r²SCAN run on AgCoCrS3 (No. 156) finished: atomic volume = 18.2 Å³ per atom
HSEsol run on Si2P2S (No. 9) finished: theoretical direct gap E_g^dir = 2.57 eV, calculated density = 2.54 g/cm³
HSE06 run on orthorhombic CaCl2 (No. 58) finished: theoretical direct gap E_g^dir = 7.03 eV; vs lab value: band gap 10.5 eV (single crystal, XPS and quantum yield)
r²SCAN run on SiB4O8 (No. 146) finished: calculated density = 1.22 g/cm³, energy relative to the most stable decomposition products = 56 meV atom⁻¹, cohesive energy = 6.61 eV per atom
r²SCAN run on LuVH4 (No. 123) finished: enthalpy of formation = -0.48 eV per atom
r²SCAN run on Li4FeSb2 (No. 115) finished: net magnetization = 0.00 μB/atom
PBEsol+DMFT at 600 K with a fixed double counting, paramagnetic run on Ti4CoC3 (No. 194), double counting: fixed, kelvin: 600 finished: DMFT-calculated electronic gap of the paramagnet = 0.0 eV, mass renormalisation factor within DMFT = 1.5, γ_DMFT per f.u. = 9.8 mJ/(mol K²), maximum persistent local moment μ_loc (one Cartesian component, paramagnetic DMFT) = 0.3 μ_B, maximum root-mean-square z component of the instantaneous local moment in DMFT = 1.53 μ_B
r²SCAN run on LiFe6Ge6 (No. 191) finished: calculated density = 7.31 g/cm³, cohesive energy = 4.16 eV per atom, Fermi-level density of states = 0.409 per eV per atom; vs lab value: LiFe6Ge6 (hexagonal, P6/mmm): density 7.21 g/cm³ (directly measured, not X-ray density)
r²SCAN+rVV10 run on scheelite-type EuAsO4 finished: calculated density = 6.67 g/cm³, energy relative to the most stable decomposition products = -181 meV atom⁻¹, cohesive energy = 5.19 eV per atom
r²SCAN+D3 run on La3CeO4Cl4 (No. 99) finished: net magnetization = 0.00 μB/atom
r²SCAN+rVV10 run on Bi2ScGaO6 (No. 8) finished: atomic volume = 13.2 Å³ per atom
HSE06 run on Pb2TiTcO6 (No. 12) finished: enthalpy of formation = -1.84 eV per atom
PBE run on LaPO4 (No. 181) finished: theoretical direct gap E_g^dir = 4.79 eV; vs lab value: LaPO4 (P21/c): band gap 8.7 eV
r²SCAN run on ErAlO3 (Cmcm) finished: calculated density = 8.10 g/cm³, energy relative to the most stable decomposition products = 113 meV atom⁻¹
r²SCAN run on Lu3Re7B2 (No. 166) finished: enthalpy of formation = -0.28 eV per atom
r²SCAN run on Li2EuAlO4 (I-42m) finished: maximum local moment m_max = 5.97 μ_B, J_s = 0.83 T, energy by which FM order is favored over the best competing order = 2 meV per magnetic atom
r²SCAN run on BaBeSi2O6 (No. 1) finished: enthalpy of formation = -3.10 eV per atom
r²SCAN run on K2HAsO4 (No. 4) finished: calculated density = 2.80 g/cm³, energy relative to the most stable decomposition products = -12 meV atom⁻¹, cohesive energy = 3.98 eV per atom
r²SCAN run on Sr3MoO6 (No. 2) finished: enthalpy of formation = -2.84 eV per atom
DD-r²SCANH with spin-orbit coupling run on TaOI3 (No. 12) finished: bandgap difference (lowest direct − fundamental, DD-r2SCANH) = 0.03 eV
r²SCAN run on Hf5CuSn3 (No. 193) finished: enthalpy of formation = -0.42 eV per atom
r²SCAN+rVV10 run on Ni2TaSe3 (No. 11) finished: calculated density = 7.71 g/cm³, energy relative to the most stable decomposition products = 14 meV atom⁻¹, cohesive energy = 4.98 eV per atom, Fermi-level density of states = 0.47 per eV per atom
r²SCAN+U run on PbMn2O6 (No. 162) finished: theoretical direct gap E_g^dir = 1.13 eV
r²SCAN run on ScAl4CON3 (No. 160) finished: enthalpy of formation = -1.74 eV per atom
r²SCAN+rVV10 run on CsAuS3 (No. 14) finished: net magnetization = 0.00 μB/atom
r²SCAN run on CuZn2Mn3O8 (No. 12) finished: calculated density = 5.54 g/cm³, cohesive energy = 4.55 eV per atom
PBE run on HfZnGa3 (P4/mmm) finished: calculated density = 8.56 g/cm³, cohesive energy = 3.36 eV per atom, Fermi-level density of states = 0.31 per eV per atom
r²SCAN run on Li9Mn4Ti3O16 (No. 1) (remark: the magnetic order is undecided) finished: net magnetization = 0.51 μB/atom
PBE run on KClO4 (No. 88), NSP calculation finished: calculated density = 2.35 g/cm³, cohesive energy = 3.08 eV per atom; vs lab value: KClO4 (orthorhombic, Pnma): density 2.5298 g/cm³ (298 K)
r²SCANh run on LuCd2TaO6 (No. 146) finished: atomic volume = 13.1 Å³ per atom
r²SCAN+rVV10 run on W4Si8N16Se3 (P-1) finished: bulk modulus B_0 = 82 GPa
r²SCAN+U run on Na4Li6Cr5F24 (No. 88) (remark: the magnetic order is undecided) finished: net magnetization = 0.41 μB/atom